crystal, case, theory, remark, formation energy (against SiH4(g) and H2(g)) [eV], change in adsorption energy from the clean surface (positive if weaker) [eV]
atomic silicon adsorbed on rhodium (111) with CO preadsorbed at 7.9 per nm², 1.01 nm² cell, optB88-vdW//rev-vdW-DF2, the same calculation in rev-vdW-DF2 missed its lab check on clean surfaces, -0.89, 0.49